| Formula | Symmetry | System | Theory | Result |
|---|---|---|---|---|
| Fe6GaSn | P-6m2 | at 5 GPa | PBEsol | DOS within ~0.2 eV of EF 0.571 states/eV per atom; degree of spin polarisation around EF -28.90 %; max. atomic spin moment ms 2.202 Bohr magnetons |
| CTiO4 | I41/amd | - | PBEsol | hole effective mass (harmonic mean over directions) 1.954 mₑ |
| RuRhCo6 | Pmm2 | strained +1.8% in shear between [010] and [001] | PBEsol | magnetic moment 1.1 μB/atom |
| CoNi3Si8 | C2/m | - | GFN1-xTB (tight binding) | volume per atom 15 Å3/atom |